Calculated properties

| Compound | Case | Theory | Remark | net Pt atom uptake per ALD cycle at 400 °C [atoms/nm²] |
|---|---|---|---|---|
| thermal ALD of Pt on Pt(111) from Pt(CH3)3Cp, then O3, then H2 | doses: 10 Pa for 2 s then 100 Pa for 10 s then 100 Pa for 10 s, with 5 s purges | a mean-field microkinetic model on RPBE//rev-vdW-DF2 (worse than guessing on published processes) | this model missed its lab check; the precursor already loosens a ligand as it lands; the model has no sink for the precursor's carbon, so any that stays limits growth; etching; that may be false, as this functional puts deposition too far uphill; etching may be this functional's error | -6.2e+06 |